Relaxed structures from a DFT study of interstitial H near the interface of orthorhombic Hf0.5Zr0.5O2(100) on amorphous SiO2

They can include metastable forms and reference structures, such as a clean host or a free molecule. Learned potentials proposed many of the starting structures, and made any amorphous part.

A periodic cell (HHf25O174Si37Zr25, charge +1), relaxed in r2SCAN:
262
Lattice="11.3069 0 0 0.0483 11.343 0 0 0 25.8547" pbc="T T T"
O 9.681 8 0.008
O 11.181 10.285 0.042
O 6.727 1.076 0.166
O 2.871 6.018 0.16
O 4.942 7.66 0.223
O 9.3 1.889 0.292
O 0.336 6.786 0.32
O 7.259 8.848 0.258
O 4.866 4.115 0.415
O 2.441 10.928 0.379
Zr 9.11 4.128 0.945
Hf 1.089 4.977 0.935
Zr 2.423 1.851 0.951
Hf 3.55 9.299 1.044
Zr 11.29 8.614 1.189
Zr 4.64 5.849 1.289
Zr 6.828 10.701 1.274
Hf 10.462 0.619 1.441
Hf 5.91 2.782 1.367
Hf 8.227 7.406 1.399
O 4.251 1.596 1.787
O 10.915 3.694 1.831
O 8.794 10.745 1.751
O 6.592 6.2 1.859
O 1.858 8.453 1.884
O 7.69 3.327 2.439
O 2.028 3.421 2.446
O 5.316 10.096 2.41
O 0.934 1.098 2.475
O 8.896 5.615 2.586
O 9.909 7.934 2.563
O 3.213 5.595 2.67
O 4.162 7.925 2.654
O 11.036 10.242 2.696
O 6.487 1.028 2.756
O 0.703 6.133 2.944
O 5.29 4.026 3.021
O 7.482 8.681 2.974
O 3.006 10.733 3.049
O 9.786 1.624 3.123
Zr 4.593 0.517 3.622
Zr 0.262 2.862 3.617
Zr 7.059 5.122 3.648
Zr 2.421 7.339 3.614
Zr 9.266 9.706 3.722
Hf 7.95 1.821 4.026
Hf 3.428 4.086 4.02
Hf 10.306 6.309 4.012
Hf 5.645 8.601 3.957
Hf 1.252 10.894 3.99
O 3.485 1.993 4.47
O 10.328 4.245 4.524
O 5.818 6.539 4.473
O 1.237 8.802 4.507
O 8.092 11.107 4.545
O 5.064 10.347 5.042
O 0.504 1.295 5.059
O 7.297 3.564 5.076
O 2.752 5.822 5.134
O 9.571 8.099 5.063
O 1.673 3.567 5.24
O 8.465 5.839 5.223
O 3.938 8.093 5.261
O 10.705 10.395 5.29
O 6.179 1.305 5.35
O 4.684 4.258 5.728
O 0.174 6.525 5.732
O 6.959 8.819 5.685
O 2.463 11.09 5.739
O 9.164 2.019 5.782
Zr 2.3 1.815 6.289
Zr 9.111 4.092 6.299
Zr 4.578 6.354 6.277
Zr 0.075 8.637 6.274
Zr 6.853 10.897 6.293
Hf 10.369 0.641 6.628
Hf 8.124 7.432 6.586
Hf 3.648 9.685 6.609
Hf 5.869 2.893 6.664
Hf 1.367 5.144 6.66
O 6.433 6.234 7.117
O 1.93 8.555 7.134
O 4.142 1.745 7.189
O 10.951 3.974 7.184
O 8.674 10.852 7.215
O 0.827 1.143 7.647
O 7.63 3.441 7.743
O 3.151 5.663 7.712
O 9.884 7.973 7.659
O 5.398 10.246 7.674
O 8.785 5.698 7.849
O 11.039 10.226 7.847
O 1.997 3.404 7.947
O 4.284 7.988 7.866
O 6.541 1.162 8.004
O 7.511 8.575 8.338
O 5.242 3.957 8.439
O 0.753 6.273 8.357
O 3.059 10.821 8.389
O 9.761 1.753 8.464
Zr 4.725 0.67 8.939
Zr 6.946 5.232 8.919
Zr 2.508 7.445 8.882
Zr 9.214 9.744 8.896
Zr 0.179 2.907 8.966
Hf 10.209 6.43 9.183
Hf 1.216 10.849 9.16
Hf 3.423 4.07 9.347
Hf 5.696 8.712 9.283
Hf 7.933 1.953 9.369
O 5.698 6.629 9.691
O 1.216 8.791 9.656
O 10.294 4.364 9.834
O 3.499 1.98 9.977
O 8.304 11.3 10.098
O 0.55 1.216 10.189
O 9.607 8.164 10.246
O 2.73 5.847 10.278
O 5.143 10.486 10.274
O 7.308 3.713 10.438
O 8.407 5.996 10.414
O 10.712 10.383 10.377
O 6.151 1.481 10.624
O 1.597 3.562 10.639
O 3.894 8.229 10.553
O 7.035 9.003 10.941
O 11.318 6.561 11.026
O 4.661 4.316 11.066
O 2.259 10.871 11.143
O 9.159 2.216 11.205
Zr 0.147 8.666 11.444
Zr 2.198 1.588 11.535
Zr 9.047 4.309 11.525
Zr 4.462 6.432 11.465
Hf 10.121 0.481 11.642
Zr 6.667 11.007 11.605
Hf 8.245 7.587 11.837
Hf 1.252 5.294 11.875
Hf 5.909 3.088 12.138
O 6.398 6.438 12.166
O 1.837 8.25 12.305
Hf 3.361 9.527 12.321
O 10.881 4.023 12.53
O 0.303 1.516 12.666
O 8.477 11.198 12.729
O 3.027 5.842 12.863
O 9.906 8.211 12.895
O 3.506 1.043 12.968
O 8.788 5.853 13.008
O 10.958 10.379 12.963
O 6.12 1.284 13.14
O 5.181 10.425 13.089
O 4.626 7.802 13.191
O 1.916 3.322 13.287
O 7.449 3.861 13.254
Si 0.303 2.924 13.449
O 7.304 8.363 13.528
O 4.558 3.456 13.609
Si 6.12 7.309 13.581
H 8.442 11.033 13.683
Si 4.814 0.539 13.797
O 0.814 5.888 13.797
Si 10.382 9.287 14.033
Si 7.819 5.208 14.17
O 2.719 9.901 14.181
Si 3.182 3.542 14.416
Si 2.292 6.155 14.354
O 6.504 6.096 14.63
O 0.341 8.735 14.83
O 11.048 2.735 14.898
O 9.226 9.665 15.113
O 2.9 4.916 15.207
O 2.57 7.478 15.213
Si 1.91 8.963 15.204
O 4.782 0.695 15.419
O 2.87 2.363 15.484
O 8.705 5.017 15.498
O 0.381 0.324 15.975
Si 11.082 1.797 16.217
Si 4.111 1.849 16.387
O 9.52 7.397 16.421
O 5.061 3.173 16.542
O 9.525 1.593 16.604
Si 9.219 8.985 16.628
Si 9.424 5.809 16.732
O 1.808 9.587 16.711
O 10.822 5.052 17.053
Si 0.567 10.531 17.154
O 0.564 2.664 17.327
O 7.504 3.095 17.312
O 7.792 9.19 17.411
O 10.465 9.718 17.376
Si 6.046 3.601 17.757
O 3.681 1.408 17.888
Si 8.708 2.196 17.864
Si 11.098 3.848 18.124
O 6.105 5.178 18.147
O 8.645 5.613 18.115
O 0.816 0.023 18.506
O 8.088 0.964 18.687
O 9.744 3.131 18.698
Si 7.079 8.947 18.89
Si 7.341 5.837 19.008
O 5.572 2.76 19.052
O 5.467 9.094 19.181
O 0.684 4.359 19.338
O 7.312 7.411 19.283
Si 4.262 1.863 19.358
O 1.307 6.926 19.694
O 7.808 9.976 19.897
Si 8.454 0.083 19.988
Si 0.324 10.97 19.982
O 4.718 0.548 20.15
O 0.565 9.392 20.061
O 10.078 11.271 20.104
O 3.3 2.677 20.396
O 7.478 5.089 20.425
Si 1.178 5.462 20.378
O 3.095 8.77 20.431
Si 1.563 8.263 20.58
Si 4.705 8.821 20.614
O 2.639 5.116 20.942
O 1.008 0.453 21.141
O 5.091 4.377 21.204
O 7.974 0.893 21.273
O 5.203 7.46 21.345
Si 3.58 3.922 21.435
Si 4.701 0.178 21.732
Si 6.593 4.634 21.697
O 0.182 5.551 21.656
O 5.1 9.955 21.709
O 1.076 7.968 22.104
O 7.237 3.276 22.265
O 3.272 0.415 22.388
Si 7.24 1.681 22.438
Si 1.701 0.661 22.568
O 5.744 1.088 22.566
O 6.505 5.783 22.839
Si 0.453 6.644 22.828
Si 5.47 7.032 22.888
O 3.394 3.681 23.035
O 1.407 2.143 23.155
O 4.091 6.69 23.648
O 10.401 6.79 23.685
O 6.177 8.229 23.747
O 1.224 10.934 23.68
O 8.093 1.411 23.793
O 1.611 6.216 23.858
Si 2.52 2.861 24.131
Si 2.826 6.95 24.657
O 3.316 1.743 24.972
O 2.656 8.48 25.16
Si 5.882 8.686 25.249
Si 7.923 1.913 25.291
Si 10.188 6.455 25.27
Si 1.134 11.113 25.266
O 1.874 3.595 25.485
O 10.682 4.803 25.521
O 5.207 10.112 25.633
O 7.431 3.415 25.652
O 0.59 1.239 25.796
O 8.639 5.909 25.819

A periodic cell (HHf25O174Si37Zr25, charge +1), relaxed in r2SCAN:
262
Lattice="11.3069 0 0 0.0483 11.343 0 0 0 25.8547" pbc="T T T"
O 9.682 7.963 0
O 11.172 10.254 0.038
O 6.727 1.042 0.178
O 2.875 5.983 0.15
O 4.946 7.627 0.217
O 9.301 1.858 0.287
O 0.342 6.755 0.311
O 7.263 8.817 0.254
O 4.871 4.083 0.413
O 2.435 10.89 0.366
Zr 9.113 4.093 0.941
Hf 1.093 4.951 0.943
Zr 2.419 1.815 0.956
Hf 3.548 9.264 1.029
Zr 11.29 8.582 1.181
Zr 4.642 5.817 1.284
Zr 6.829 10.662 1.277
Hf 10.46 0.59 1.439
Hf 5.909 2.748 1.368
Hf 8.229 7.369 1.392
O 8.795 10.717 1.749
O 4.25 1.564 1.785
O 10.918 3.66 1.829
O 6.594 6.169 1.857
O 1.859 8.418 1.874
O 7.69 3.291 2.438
O 5.31 10.058 2.401
O 0.932 1.065 2.469
O 2.03 3.382 2.456
O 8.898 5.581 2.581
O 4.162 7.887 2.644
O 9.909 7.9 2.554
O 3.207 5.558 2.658
O 11.038 10.209 2.69
O 6.479 0.995 2.772
O 0.703 6.101 2.935
O 5.291 3.998 3.017
O 7.483 8.656 2.96
O 3.002 10.704 3.034
O 9.784 1.594 3.122
Zr 4.583 0.477 3.616
Zr 0.261 2.831 3.618
Zr 7.063 5.084 3.647
Zr 2.423 7.305 3.606
Zr 9.268 9.674 3.713
Hf 5.646 8.564 3.944
Hf 7.948 1.788 4.032
Hf 3.433 4.055 4.018
Hf 10.307 6.277 4.007
Hf 1.25 10.865 3.983
O 3.505 1.965 4.473
O 10.336 4.22 4.522
O 5.82 6.504 4.466
O 1.245 8.773 4.498
O 8.1 11.073 4.538
O 0.512 1.263 5.047
O 5.071 10.311 5.028
O 7.296 3.533 5.076
O 2.76 5.791 5.125
O 9.578 8.069 5.055
O 1.682 3.535 5.242
O 8.471 5.807 5.218
O 3.943 8.06 5.254
O 10.711 10.366 5.284
O 6.212 1.263 5.398
O 4.689 4.224 5.734
O 0.187 6.501 5.721
O 6.97 8.785 5.664
O 2.476 11.063 5.726
O 9.179 2 5.774
Zr 2.316 1.785 6.29
Zr 9.111 4.062 6.301
Zr 4.588 6.32 6.272
Zr 0.084 8.611 6.265
Zr 6.868 10.839 6.291
Hf 10.376 0.62 6.615
Hf 8.14 7.404 6.579
Hf 3.657 9.656 6.593
Hf 5.862 2.855 6.692
Hf 1.371 5.118 6.651
O 6.445 6.218 7.111
O 1.936 8.537 7.127
O 4.139 1.718 7.207
O 10.956 3.958 7.178
O 8.682 10.847 7.202
O 0.828 1.12 7.625
O 9.901 7.945 7.648
O 7.636 3.41 7.748
O 3.152 5.642 7.702
O 5.401 10.219 7.66
O 8.796 5.677 7.846
O 11.048 10.206 7.842
O 4.292 7.962 7.855
O 2.001 3.382 7.951
O 6.496 1.165 8.11
O 0.767 6.259 8.349
O 7.528 8.571 8.303
O 5.249 3.967 8.437
O 3.066 10.794 8.384
O 9.762 1.743 8.465
Zr 6.958 5.208 8.909
Zr 2.512 7.435 8.873
Zr 9.233 9.731 8.89
Zr 4.706 0.603 8.992
Zr 0.18 2.885 8.965
Hf 10.229 6.416 9.177
Hf 1.217 10.842 9.154
Hf 3.423 4.065 9.327
Hf 5.715 8.693 9.253
Hf 7.945 1.911 9.406
O 5.718 6.612 9.684
O 1.239 8.79 9.666
O 10.322 4.36 9.836
O 3.565 1.996 9.995
O 8.302 11.266 10.019
O 0.647 1.223 10.148
O 9.635 8.151 10.24
O 2.747 5.837 10.27
O 5.194 10.433 10.28
O 7.293 3.693 10.449
O 8.43 5.968 10.408
O 10.732 10.391 10.384
O 3.906 8.211 10.529
O 1.625 3.559 10.642
O 6.216 1.414 10.908
O 7.098 8.935 10.891
O 0.034 6.561 11.024
O 4.676 4.321 11.063
O 2.342 10.898 11.141
O 9.206 2.226 11.176
Zr 4.481 6.429 11.448
Zr 2.219 1.605 11.525
Zr 9.069 4.28 11.513
Zr 0.161 8.676 11.456
Hf 10.054 0.443 11.697
Zr 6.838 10.829 11.706
Hf 8.301 7.542 11.831
Hf 1.266 5.291 11.874
Hf 5.881 3.104 12.112
O 6.418 6.416 12.162
O 1.871 8.281 12.299
Hf 3.409 9.517 12.268
O 10.898 4.021 12.534
O 0.327 1.508 12.645
O 8.495 11.223 12.662
O 3.643 1.166 12.948
O 3.043 5.861 12.854
O 9.927 8.196 12.903
O 8.801 5.821 13.013
O 10.991 10.354 12.958
O 5.216 10.486 13.109
O 4.661 7.829 13.152
O 1.929 3.333 13.29
O 7.435 3.833 13.273
Si 0.318 2.907 13.438
O 6.188 1.361 13.546
O 7.309 8.401 13.46
O 4.579 3.535 13.634
Si 6.149 7.321 13.552
O 0.826 5.921 13.782
Si 4.755 0.501 13.908
Si 10.375 9.296 14.04
O 2.771 9.956 14.143
Si 7.821 5.192 14.171
H 6.809 1.543 14.262
Si 2.303 6.19 14.339
Si 3.192 3.58 14.419
O 6.54 6.134 14.627
O 0.371 8.767 14.815
O 11.049 2.713 14.884
O 9.235 9.595 15.146
O 2.892 4.952 15.211
O 2.609 7.526 15.165
Si 1.943 9.011 15.16
O 4.661 0.62 15.525
O 2.858 2.398 15.484
O 8.693 4.975 15.506
O 0.356 0.296 15.965
Si 11.066 1.772 16.2
Si 4.034 1.847 16.442
O 9.545 7.338 16.453
O 9.505 1.591 16.585
O 5.056 3.116 16.574
Si 9.251 8.929 16.646
Si 9.422 5.754 16.745
O 1.853 9.618 16.678
O 10.816 4.992 17.063
Si 0.58 10.508 17.145
O 0.558 2.616 17.32
O 7.487 3.033 17.35
O 7.827 9.135 17.441
O 10.504 9.661 17.391
Si 6.033 3.546 17.8
O 3.58 1.439 17.939
Si 8.713 2.148 17.88
Si 11.103 3.794 18.134
O 8.634 5.545 18.122
O 6.095 5.123 18.184
O 0.817 0.005 18.498
O 8.119 0.893 18.686
O 9.752 3.076 18.718
Si 7.107 8.894 18.909
Si 7.344 5.784 19.029
O 5.544 2.702 19.086
O 5.493 9.045 19.184
O 0.701 4.307 19.339
O 7.333 7.357 19.307
Si 4.214 1.836 19.401
O 1.303 6.884 19.683
O 7.827 9.924 19.925
Si 8.476 0.03 20.003
O 0.604 9.364 20.047
Si 0.347 10.94 19.978
O 10.099 11.221 20.133
O 4.656 0.494 20.153
O 7.487 5.032 20.444
Si 1.182 5.423 20.375
O 3.116 8.702 20.423
O 3.284 2.65 20.459
Si 1.577 8.218 20.57
Si 4.723 8.768 20.611
O 2.644 5.099 20.952
O 1.04 0.428 21.129
O 5.093 4.348 21.226
O 7.985 0.864 21.27
O 5.229 7.412 21.344
Si 3.579 3.911 21.472
O 0.181 5.511 21.65
Si 4.69 0.124 21.737
Si 6.599 4.592 21.719
O 5.108 9.906 21.705
O 1.077 7.928 22.091
O 7.234 3.231 22.288
O 3.276 0.351 22.426
Si 7.241 1.634 22.44
O 5.743 1.042 22.546
Si 1.707 0.628 22.571
Si 0.454 6.606 22.82
O 6.52 5.744 22.857
Si 5.484 6.994 22.892
O 3.394 3.68 23.07
O 1.425 2.115 23.152
O 4.098 6.656 23.641
O 10.404 6.752 23.678
O 6.186 8.196 23.745
O 1.198 10.908 23.673
O 8.084 1.355 23.799
O 1.616 6.181 23.847
Si 2.523 2.833 24.145
Si 2.83 6.913 24.648
O 3.32 1.713 24.98
O 2.66 8.444 25.148
Si 5.886 8.655 25.245
Si 7.921 1.875 25.292
Si 10.192 6.419 25.264
Si 1.123 11.083 25.26
O 1.872 3.559 25.499
O 10.686 4.771 25.521
O 7.431 3.379 25.648
O 5.21 10.08 25.627
O 0.587 1.209 25.793
O 8.641 5.873 25.813

A periodic cell (HHf25O174Si37Zr25, charge +1), relaxed in r2SCAN:
262
Lattice="11.3069 0 0 0.0483 11.343 0 0 0 25.8547" pbc="T T T"
O 9.686 7.993 0.005
O 11.184 10.277 0.032
O 2.876 6.014 0.143
O 6.73 1.073 0.158
O 4.946 7.657 0.223
O 9.306 1.885 0.283
O 0.347 6.785 0.305
O 7.265 8.845 0.258
O 4.873 4.116 0.402
O 2.443 10.925 0.369
Zr 9.115 4.124 0.943
Hf 1.096 4.98 0.941
Zr 2.422 1.845 0.952
Hf 3.557 9.309 1.056
Zr 11.297 8.609 1.185
Zr 4.644 5.846 1.285
Zr 6.836 10.7 1.272
Hf 10.467 0.614 1.434
Hf 5.911 2.781 1.358
Hf 8.232 7.401 1.399
O 8.801 10.742 1.742
O 4.254 1.594 1.776
O 10.921 3.692 1.824
O 6.595 6.198 1.856
O 1.867 8.445 1.875
O 7.692 3.324 2.429
O 2.032 3.414 2.443
O 5.324 10.088 2.404
O 0.94 1.093 2.461
O 8.899 5.613 2.583
O 9.916 7.93 2.557
O 6.488 1.027 2.745
O 3.206 5.588 2.655
O 4.166 7.92 2.659
O 11.044 10.238 2.686
O 0.704 6.131 2.932
O 5.291 4.029 3.008
O 7.489 8.674 2.971
O 3.014 10.726 3.026
O 9.791 1.623 3.11
Zr 4.602 0.512 3.617
Zr 0.266 2.859 3.614
Zr 7.063 5.119 3.647
Zr 2.426 7.333 3.613
Zr 9.274 9.702 3.719
Hf 7.953 1.819 4.018
Hf 3.433 4.084 4.015
Hf 10.31 6.307 4.011
Hf 5.654 8.594 3.959
Hf 1.262 10.89 3.98
O 3.497 1.991 4.458
O 10.335 4.246 4.515
O 5.825 6.533 4.474
O 1.251 8.799 4.499
O 8.095 11.106 4.525
O 0.515 1.289 5.038
O 5.071 10.342 5.032
O 7.301 3.562 5.066
O 2.76 5.82 5.126
O 9.579 8.097 5.059
O 1.684 3.563 5.237
O 8.472 5.837 5.224
O 6.185 1.303 5.339
O 3.951 8.088 5.272
O 10.72 10.389 5.272
O 4.689 4.257 5.723
O 0.19 6.524 5.722
O 6.968 8.816 5.68
O 2.48 11.085 5.724
O 9.173 2.021 5.762
Zr 2.319 1.808 6.285
Zr 9.117 4.089 6.296
Zr 4.581 6.349 6.282
Zr 0.089 8.637 6.267
Zr 6.858 10.894 6.287
Hf 10.377 0.64 6.606
Hf 8.132 7.434 6.589
Hf 3.659 9.683 6.616
Hf 5.868 2.885 6.662
Hf 1.374 5.141 6.658
O 6.434 6.245 7.126
O 1.94 8.555 7.135
O 4.147 1.745 7.192
O 10.963 3.976 7.167
O 8.69 10.843 7.171
O 0.835 1.14 7.616
O 9.899 7.968 7.647
O 7.633 3.44 7.731
O 3.155 5.662 7.71
O 5.409 10.241 7.666
O 8.792 5.699 7.847
O 11.054 10.226 7.828
O 2.007 3.399 7.95
O 4.29 7.985 7.892
O 6.535 1.165 7.988
O 7.522 8.575 8.343
O 9.775 1.755 8.431
O 5.248 3.967 8.436
O 0.765 6.276 8.354
O 3.071 10.824 8.389
Zr 0.194 2.887 8.949
Zr 6.95 5.234 8.913
Zr 2.516 7.442 8.892
Zr 9.227 9.759 8.881
Zr 4.749 0.648 8.966
Hf 1.222 10.846 9.148
Hf 10.219 6.452 9.171
Hf 7.938 1.933 9.345
Hf 5.711 8.718 9.302
Hf 3.431 4.062 9.354
O 5.725 6.624 9.741
O 1.225 8.788 9.659
O 10.32 4.376 9.805
O 3.534 1.984 10.001
O 8.276 11.284 9.973
O 0.632 1.226 10.144
O 9.611 8.177 10.243
O 2.751 5.846 10.287
O 5.174 10.477 10.267
O 7.31 3.715 10.431
O 8.417 5.999 10.407
O 10.719 10.4 10.365
O 1.606 3.571 10.647
O 3.916 8.219 10.597
O 6.192 1.475 10.65
O 11.317 6.565 11.024
O 7.017 8.951 10.98
O 9.192 2.226 11.137
O 4.666 4.307 11.073
O 2.271 10.854 11.144
Zr 9.085 4.287 11.447
Zr 0.151 8.687 11.448
Zr 2.196 1.575 11.529
Zr 4.485 6.415 11.492
Hf 10.025 0.437 11.673
Zr 6.757 10.981 11.698
Hf 8.255 7.584 11.831
Hf 1.252 5.3 11.862
Hf 5.912 3.05 12.106
O 6.426 6.32 12.266
O 1.838 8.241 12.311
Hf 3.36 9.531 12.313
O 10.883 4.019 12.515
O 8.493 11.138 12.598
O 0.28 1.499 12.671
O 3.008 5.845 12.866
O 9.897 8.216 12.888
O 11.006 10.356 12.945
O 3.492 1.024 12.982
O 8.854 5.82 12.995
O 5.173 10.4 13.107
O 6.102 1.283 13.164
O 1.91 3.306 13.296
O 7.483 3.797 13.264
O 4.659 7.734 13.258
Si 0.3 2.912 13.419
O 4.562 3.458 13.604
Si 6.153 7.261 13.636
O 7.332 8.307 13.556
Si 4.805 0.517 13.804
O 0.794 5.858 13.811
Si 7.813 5.183 14.048
Si 10.341 9.322 14.012
O 2.702 9.889 14.18
Si 3.187 3.54 14.407
Si 2.273 6.151 14.355
O 6.637 6.073 14.735
O 0.289 8.752 14.842
O 10.976 2.815 14.88
O 9.193 9.663 15.107
H 9.592 4.26 15.212
O 2.905 4.916 15.204
O 2.513 7.474 15.228
Si 1.866 8.966 15.19
O 4.757 0.674 15.431
O 8.893 4.922 15.425
O 2.862 2.371 15.489
O 0.33 0.35 15.944
Si 11.056 1.825 16.187
Si 4.094 1.833 16.386
O 9.486 7.406 16.417
O 5.062 3.148 16.55
O 9.5 1.676 16.587
Si 9.184 9.025 16.604
O 1.769 9.615 16.697
Si 9.472 5.871 16.817
O 10.831 5.069 17.101
Si 0.527 10.555 17.131
O 0.559 2.686 17.29
O 7.503 3.127 17.355
O 7.762 9.19 17.398
O 10.428 9.737 17.374
Si 6.018 3.585 17.777
O 3.655 1.41 17.893
Si 8.705 2.211 17.888
O 8.56 5.576 18.061
Si 11.123 3.829 18.158
O 6.045 5.166 18.169
O 0.75 0.073 18.477
O 8.128 0.952 18.688
O 9.757 3.139 18.721
Si 7.063 8.947 18.879
Si 7.282 5.832 19.011
O 5.566 2.729 19.064
O 5.458 9.082 19.184
O 7.315 7.406 19.255
Si 4.241 1.847 19.364
O 0.721 4.341 19.351
O 1.312 6.915 19.684
O 7.804 9.967 19.885
Si 8.462 0.066 19.999
O 0.612 9.4 19.984
Si 0.329 10.973 19.967
O 4.691 0.526 20.149
O 10.079 11.23 20.153
O 3.295 2.675 20.404
O 7.473 5.088 20.418
Si 1.203 5.46 20.39
O 3.106 8.742 20.455
Si 1.564 8.26 20.564
Si 4.713 8.81 20.628
O 2.666 5.124 20.943
O 1.03 0.446 21.12
O 5.103 4.358 21.209
O 7.96 0.884 21.265
O 5.235 7.452 21.345
Si 3.589 3.917 21.447
Si 4.697 0.169 21.736
Si 6.601 4.625 21.706
O 0.195 5.547 21.654
O 5.113 9.949 21.714
O 1.022 7.989 22.071
O 7.26 3.27 22.256
O 3.271 0.398 22.396
Si 7.24 1.675 22.439
Si 1.701 0.657 22.563
O 5.737 1.098 22.553
O 6.519 5.775 22.843
Si 0.445 6.657 22.821
Si 5.486 7.028 22.896
O 3.394 3.683 23.041
O 1.411 2.144 23.138
O 4.101 6.689 23.642
O 10.394 6.782 23.678
O 1.212 10.933 23.668
O 8.093 1.399 23.788
O 1.623 6.25 23.831
O 6.19 8.225 23.751
Si 2.516 2.857 24.133
Si 2.836 6.96 24.655
O 3.312 1.735 24.963
O 2.67 8.489 25.153
Si 7.928 1.909 25.287
Si 10.191 6.45 25.268
Si 5.886 8.684 25.253
Si 1.134 11.108 25.258
O 1.873 3.592 25.483
O 10.688 4.802 25.518
O 7.437 3.412 25.639
O 5.213 10.111 25.63
O 0.591 1.234 25.784
O 8.642 5.904 25.815
